First-principles data

At the r²SCAN level, AcK3Sb2O6 [P-3m1, trigonal] shows a cell volume per atom of 20.8 Å3/atom.

At the r²SCAN level, RhMoTi2 [P4/mmm, tetragonal] shows an unsigned quadrupole coupling constant (QCC) of Mo of 3.32 MHz, a highest Mo NQR frequency of 0.996 MHz, a principal component of the electric field gradient at the rhodium site of 9.65 ×10²¹ V/m² and a (V_xx − V_yy)/V_zz at the Rh site of 0.00.